First-principles data

monoclinic O3PbSn(100) surface (C2/m), 12.5 Å thick
functional: HSE06
E_vac − E_VBM: 7.30 eV

orthorhombic CaPtZn3 (Cmcm)
functional: rev-vdW-DF2
calculated energy band gap: 0.00 eV

tetragonal PbSe2Sn(100) surface (P4/nmm), 8.5 Å thick
functional: HSE06
E_vac − E_VBM: 4.67 eV

Sc5Si2Sb (Fmmm), Zr substituting for Sc (4-fold site), 1 in 20
functional: PBEsol
D(E) averaged from about 0.4 eV below to about 0.4 eV above EF: 1.199 states/eV per atom

tetragonal Cd2HgMgSe4 (I-42m)
functional: PET-OMat-S (machine-learned potential)
Voigt–Reuss–Hill shear modulus: 15.29 GPa
Young's modulus (Voigt–Reuss–Hill average): 41.13 GPa
C11: 55.68 GPa
C12: 38.16 GPa
C13: 38.17 GPa
C33: 56.59 GPa

tetragonal Al3Co2Pd(110) surface (P4/mmm), 5.9 Å thick
functional: r2SCAN+rVV10
D(E) averaged from about 0.2 eV below to about 0.2 eV above EF: 0.426 states/eV per atom
spin polarization near the Fermi level: 5.88 %
largest atomic spin magnetic moment: 1.145 Bohr magnetons

rhombohedral AuIN2Sr4 (R-3m), neutral Au monovacancy (V_Au), pure-element reservoirs, 32-atom supercell
functional: BEEF-vdW
remark: doubtful: it includes the strain energy of another functional's geometry
E_form: 1.06 eV

tetragonal BiIn3Mg12 (P4/mmm), substitutional Cu impurity at the Mg site (Cu_Mg) (site 1 of 5), 1 out of 24
functional: r²SCAN
remark: doubtful
D(E) averaged from about 0.4 eV below to about 0.4 eV above EF: 0.350 states/eV per atom

C14 HfMn2 (P63/mmc), Zr substituting for Hf, 1 in 12
functional: PBEsol+DMFT
largest long-lived d-shell local moment in the paramagnetic state: 1.879 Bohr magnetons
instantaneous d-shell moment (maximum over sites): 2.749 Bohr magnetons

triclinic Ge6STe5 (P1)
functional: rev-vdW-DF2
calculated widest band gap in the vicinity of the Fermi level: 0.350 eV
calculated gap between the highest occupied and lowest unoccupied levels: 0.350 eV

Ga2Ge2O7 (P21/c), (010) surface, 9.7 Å film
functional: HSE06
nearest-neighbor distance averaged over all atoms: 1.772 Å
slab thickness between the outermost nuclei: 8.936 Å
closest atom–atom distance: 1.691 Å

hexagonal KSbSr(10-10) surface (P63/mmc), 15.0 Å thick
functional: LDA
workfunction: 3.80 eV

Ba3Mg2 (P4/mmm), (101) surface, 16.8 Å film
functional: LDA
workfunction: 1.42 eV

monoclinic Ga2InN4Sc (C2/m), neutral Ga on the Sc site (Ga_Sc), 32-atom supercell
functional: revPBE0
calculated widest band gap in the vicinity of the Fermi level: 3.303 eV
calculated gap between the highest occupied and lowest unoccupied levels: 3.303 eV

orthorhombic Br2Cl2Cs2I2Sn (Fmmm)
functional: M06-SX
calculated energy band gap: 2.41 eV

monoclinic CoO6ReSr2(010) surface (P21/c), 11.0 Å thick
functional: BEEF-vdW
remark: not the ground state; doubtful
net spin moment: 0.20 μB/atom

CaRhBi2 (P4/nmm)
functional: rev-vdW-DF2
D(E) averaged from about 0.2 eV below to about 0.2 eV above EF: 0.708 states/eV per atom

monoclinic Te3TiZr(010) surface (P21/m), 9.5 Å thick
functional: r²SCAN
D(E) averaged from about 0.2 eV below to about 0.2 eV above EF: 0.480 states/eV per atom

orthorhombic Cu3Pd13 (Amm2), substitutional Pt impurity at the Pd site (Pt_Pd) (site 3 of 7), 1 out of 26
functional: N12
D(E) averaged from about 0.4 eV below to about 0.4 eV above EF: 1.425 states/eV per atom

MnP-type SV(010) surface, 7.9 Å thick
functional: HSE06
remark: doubtful: it includes the strain energy of another functional's geometry
surface energy per unit area: 1.31 J m⁻²

tetragonal FK3O4Se (I4/mcm), substitutional Cl impurity at the F site (Cl_F), 1 out of 4
functional: PBEsol+D3
substitution energy: 1.69 eV

RuRhPt2Al4 (P4mm), neutral Pt vacancy (next to 8 Al, 5 Pt and 1 Ru), 32-atom cell, from the pure elements
functional: SCAN
remark: doubtful: it includes the strain energy of another functional's geometry
E_form: 2.22 eV

orthorhombic AlAuY (Pnma), substitutional Ga impurity at the Au site (Ga_Au), 1 out of 8
functional: HSE06
D(E) averaged from about 0.4 eV below to about 0.4 eV above EF: 0.377 states/eV per atom

palmierite-type Ba3O8V2, substitutional Cr impurity at the vanadium site (Cr_V), 1 out of 4
functional: DD-PBE0
remark: doubtful: the run may have ended in a false, metastable or unconverged electronic or spin state
calculated widest band gap in the vicinity of the Fermi level: 2.161 eV
experiment: undoped Ba3O8V2 (rhombohedral, R-3m): optical gap = 4.0 eV (fundamental absorption boundary, optical absorption)